Crystal; Case; Method; Remark; Passivation energy referenced to molecular Cl₂ (negative = exothermic, EF at mid-gap of In₀.₅Ga₀.₅As) [eV]; ΔE_pass for HCl → 1/2 H₂ passivation (exothermic < 0), EF at midgap of In₀.₅Ga₀.₅As [eV]
dangling-bond center Ga2In≡As• with added Cl near the interface of Al₂O₃-capped In₀.₅Ga₀.₅As(110); 0.6 Å into the In₀.₅Ga₀.₅As from interface 1, its upper (110) face against Al₂O₃; r2SCAN meta-GGA; "one site in one model; the defect moves or rebonds away from this site; the site was built around H, so may be tight; a lower structure may be missing; the passivant doesn't stay bonded at the defect; its depth differs with its charge; not checked against measurements"; -1.10; -0.13